{"compound": "CuAl", "space_group": "Pm-3m, No. 221", "system": "lattice parameters set to NiAl values", "method": "AM05", "average DOS within approximately ±0.2 eV of the Fermi level [states/eV per atom]": 0.275, "mean Fermi velocity ⟨vF⟩ [10⁵ m/s]": 8.744, "C11 [GPa]": 193.6, "C12 [GPa]": 196.1, "C44 [GPa]": 97.95}
{"compound": "SbSBr", "space_group": "Pnma, No. 62", "system": "biaxial ε∥ = +2.4%, (100) plane", "experimental value": "unstrained SbSBr (Pnma): band gap 2.2 eV (single crystal, photoconductivity spectrum)", "method": "r²SCAN+D3(BJ)", "computed band gap [eV]": 1.9}
{"compound": "Ca2SeSO6", "space_group": "Pmn21", "system": "+2.4% biaxial strain in the (001) plane", "method": "MS2", "computed band gap [eV]": 4.7}
{"compound": "Li2VS2", "space_group": "P-4m2", "method": "PET-OMat-S (machine-learned potential)", "formation enthalpy [eV per atom]": -1.0}
{"compound": "GeSi7", "space_group": "P-43m, No. 215", "method": "GW (G₀W₀@PBE)", "computed band gap [eV]": 0.9}
{"compound": "TaIrCo2", "space_group": "P4/mmm, No. 123", "method": "LDA", "average DOS within approximately ±0.2 eV of the Fermi level [states/eV per atom]": 0.876, "mean Fermi velocity ⟨vF⟩ [10⁵ m/s]": 2.943}
{"compound": "LiMn3O4", "space_group": "C2/m, No. 12", "method": "PBE+U", "lattice parameter a [angstrom]": 6.301, "b-axis length [angstrom]": 8.428, "lattice parameter c [angstrom]": 6.334, "β (conventional cell) [°]": 93.20}
{"compound": "PbBi2Te4", "system": "atomically thin sheet", "method": "GGA-PBEsol", "lowest Γ-point phonon frequency excluding acoustic modes (imaginary reported as negative) [cm^-1]": 27.19}
{"compound": "AuO2", "space_group": "Fd-3m, No. 227", "method": "rVV10", "remark": "without LO-TO splitting", "highest-frequency Γ mode without LO–TO splitting [cm^-1]": 447}
{"compound": "In2PBi", "space_group": "R3m, No. 160", "method": "r²SCAN", "volume per atom [Å3/atom]": 32}
{"compound": "LaBiFe2O6", "space_group": "R32, No. 155", "method": "GGA-PBEsol", "net magnetization [Bohr magnetons per atom]": 0.6}
{"compound": "Li2Pt", "space_group": "P6/mmm, No. 191", "system": "lattice parameters set to Li2Zn values", "method": "PET-OMat-S (machine-learned potential)", "Voigt–Reuss–Hill shear modulus [GPa]": 19.05, "Young's modulus (Voigt–Reuss–Hill average) [GPa]": 50.01, "C11 [GPa]": 61.39, "C12 [GPa]": 22.78, "C13 [GPa]": 17.46, "C33 [GPa]": 208.7}